DFT results

monoclinic ordered Mo0.75W0.25Te2 [Pm] | PET-MAD-S 1.6 (machine-learned potential) (remark: doubtful: it includes the strain energy of another functional's geometry) | ΔH_mix relative to MoTe2 (P21/m) and WTe2 (P21/m): 2.533 meV/atom